Simulation summary

ZnGa$_{2}$O$_{4}$ in Imma, no. 74 | r2SCAN | field gradient Vzz (Zn) 2.04 ×10²¹ V/m² | field gradient's asymmetry (Zn) 0.98 | quadrupole coupling size (Zn) 6.01 MHz | highest NQR line (Zn) 1.60 MHz
orthorhombic PdS2 in Pbca | r²SCAN+rVV10 | field gradient Vzz (S) 18.3 ×10²¹ V/m² | field gradient's asymmetry (S) 0.53 | quadrupole coupling size (S) 30.8 MHz | highest NQR line (S) 16.1 MHz